Task: estimate the r²SCAN result for B on Si's site next to C on O's site in alpha-quartz SiO2 in P3221 (charge +1, C1 symmetry, local vibrational mode: the highest of 4, mainly a stretch of O-C) (remark: its lab check passed, but had no case like this).
Answer: ¹¹B→¹⁰B isotope shift of the harmonic frequency for the defect's B atom 1.2 1/cm, ¹²C→¹³C isotope shift of the harmonic frequency for the defect's C atom -33.4 1/cm and harmonic isotopic shift on replacing ¹⁶O with ¹⁸O at a site 1.28 Å from the defect's C -34.4 1/cm